crystal, symmetry, system, theory, workfunction [eV]
(101) BaSc2As2 surface, "I4/mmm, No. 139", film 8.3 angstroms in thickness, PBEsol, 3.3